Calculated properties

| compound | case | method | remark | result |
|---|---|---|---|---|
| WCl6 on unpassivated, bare Mo(110) | adsorbed as the whole molecule, 0.89 per square nanometre | r²SCAN+rVV10 | at best metastable, as a reacted form is lower in r2SCAN+rVV10 | net Bader charge of the adsorbate -1.49 e; change in work function on adsorption (ΔΦ) 0.68 eV; absolute value of the Hirshfeld magnetic moment on the adsorbate 1.97 μ_B |
| CH4(ads) on I-precovered Ir(111) with an I areal density of 5.8 × 10^14 cm⁻² | lateral cell area: 1.03 nm² | rev-vdW-DF2 | - | net Bader charge of the adsorbate -0.03 e; ΔΦ_ads 0.00 eV; wavenumber of the stiffest harmonic adsorbate mode 3045 cm⁻¹ |
| cyclo[CH(O)CHCHCHCH](ads) on Ru(0001) | - | rev-vdW-DF2 | - | net Bader charge of the adsorbate -0.77 e; adsorption-induced work function change at a coverage of one adsorbate per 1.02 nm² -0.70 eV; wavenumber of the stiffest harmonic adsorbate mode 3063 cm⁻¹ |
| AlMeCl2 adsorbed on bare Rh(111) | adsorbed as the whole molecule, 1.01 per square nanometre | r²SCAN+rVV10 | - | net Bader charge of the adsorbate 0.47 e; change in work function on adsorption (ΔΦ) 0.17 eV |